Calculated properties

According to SG4, an antimony atom occupying a silicon lattice site (site 1 of 2) in tetragonal Hf5Si4 (space group P41212) (1 of 16 replaced) has a density of states within about 0.4 eV of the Fermi energy of 0.494 states/eV per atom.

At the HSE06 hybrid DFT level, orthorhombic Ca2Pd2Al4SiGe (space group Amm2) shows a density of states within about 0.4 eV of the Fermi energy of 0.193 states/eV per atom, a G_VRH of 54.56 GPa, an isotropic Young's modulus in the Voigt–Reuss–Hill (VRH) scheme of 135.7 GPa, a highest phonon frequency at q = 0 for the cell used in the calculation of 377.5 1/cm, an alloy formation enthalpy from the I4mm parent compounds CaPdAl2Ge and CaPdAl2Si of 0.447 meV atom⁻¹ and a Hill-averaged Poisson ratio of 0.243.

At the DFT (PBEsol) level, Sn substituting for Al (site 4 of 4) in MnAl5 (space group P21/m) (1 in 30) shows a density of states within about 0.4 eV of the Fermi energy of 0.517 states/eV per atom.

At the DFT-LDA level, a neutral copper interstitial defect in cubic UO2 (24-atom simulation cell) (remark: doubtful) shows a density of states within about 0.4 eV of the Fermi energy of 1.531 states/eV per atom and a spin polarization near EF of 77.55 %.

At the DFT (PBEsol) level, monoclinic Sc4InSe6 (space group P21/m) shows a density of states within about 0.4 eV of the Fermi energy of 0.341 states/eV per atom.

At the rVV10 level, Y substituting for Zr in Hf3ZrS7Te (space group P3m1) (1 in 4) shows a density of states within about 0.4 eV of the Fermi energy of 0.176 states/eV per atom.

According to r2SCAN meta-GGA, a neutral palladium monovacancy in rhombohedral SrPd2In (space group R-3m) (32-atom simulation cell) has a density of states within about 0.4 eV of the Fermi energy of 0.459 states/eV per atom.

At the r2SCAN+rVV10 level, a neutral selenium monovacancy (site 4 of 4) in orthorhombic NbWMo2Se8 (space group Imm2) (24-atom simulation cell) (remark: doubtful: the average over energy may be far from the value at the Fermi level itself, and can even change the other way) shows a density of states within about 0.4 eV of the Fermi energy of 0.168 states/eV per atom.

According to N12, an iridium atom occupying a rhodium lattice site in cubic YRhPdIn (space group F-43m) (1 of 8 replaced) has a density of states within about 0.4 eV of the Fermi energy of 0.609 states/eV per atom.

At the DFT (PBEsol) level, a lithium atom occupying a silver lattice site (site 3 of 3) in tetragonal Ca2Ag4ZnAl3 (space group P-4m2) (1 of 16 replaced) shows a density of states within about 0.4 eV of the Fermi energy of 0.494 states/eV per atom.

According to DFT-LDA, a mercury atom occupying a silver lattice site (next to 10 Ag and 2 Al) in monoclinic Ag2Al (space group P2/m) (1 of 16 replaced) has a density of states within about 0.4 eV of the Fermi energy of 0.259 states/eV per atom.

According to HSE06 hybrid DFT, tetragonal Ca2ScAg4Ge3 (space group P-4m2) has a density of states within about 0.4 eV of the Fermi energy of 0.344 states/eV per atom.

At the r2SCAN meta-GGA level, a neutral silicon monovacancy (site 2 of 2) in orthorhombic NaPd3Si2 (space group Imm2) (36-atom simulation cell) shows a density of states within about 0.4 eV of the Fermi energy of 0.270 states/eV per atom.

According to r2SCAN meta-GGA, a nickel atom occupying a zinc lattice site (next to 6 La and 3 Mg) in trigonal MgLaZn (space group P31m) (1 of 9 replaced) has a density of states within about 0.4 eV of the Fermi energy of 0.808 states/eV per atom.

According to r2SCAN meta-GGA, orthorhombic La2Zn4Ga3Sn (space group C222) has a density of states within about 0.4 eV of the Fermi energy of 0.262 states/eV per atom.

According to DFT-LDA, trigonal Hf3Ir2CuAl3 (space group P31m) has a density of states within about 0.4 eV of the Fermi energy of 0.368 states/eV per atom.

According to HSE06 hybrid DFT, tetragonal Hf4FePt (space group P4/mcc) has a density of states within about 0.4 eV of the Fermi energy of 0.687 states/eV per atom.

According to vdW-DF-cx, a neutral silicon monovacancy in rhombohedral BaCu2Si (space group R-3m) (32-atom simulation cell) has a density of states within about 0.4 eV of the Fermi energy of 0.477 states/eV per atom.

According to N12, Mo substituting for Zr (site 2 of 2) in Hf4Zr3N8 (space group C2/m) (1 in 6) has a density of states within about 0.4 eV of the Fermi energy of 0.272 states/eV per atom.

At the HSE06+D3(BJ) level, a phosphorus atom occupying a sulfur lattice site (site 6 of 8) in trigonal Ta2WVS8 (space group P3m1) (1 of 24 replaced) (remark: doubtful: the cells may be in different spin or electronic states, so their differences needn't come from the stated change) shows a density of states within about 0.4 eV of the Fermi energy of 0.275 states/eV per atom, a spin polarization near EF of -6.17 % and a net μ_spin per cell of 5.981 μ_B.

According to r2SCAN meta-GGA, Mg substituting for Ag (4-fold site) in Ba2Ag3GaAl4 (space group P-4m2) (16.7% Mg) has a density of states within about 0.4 eV of the Fermi energy of 0.523 states/eV per atom.

At the HSE06 hybrid DFT level, a neutral germanium-on-carbon antisite in orthorhombic Y3GeC (space group Cmcm) (30-atom simulation cell) shows a density of states within about 0.4 eV of the Fermi energy of 0.551 states/eV per atom.

According to MS-PBEl, trigonal Sr3FeSn2O9 (space group P-3m1) has a density of states within about 0.4 eV of the Fermi energy of 0.172 states/eV per atom, a spin polarization near EF of -96.09 % and a maximum local spin moment of 1.696 μ_B.

At the DFT (PBEsol) level, monoclinic MoRu3Ni4 (space group Cm) shows a density of states within about 0.4 eV of the Fermi energy of 1.268 states/eV per atom.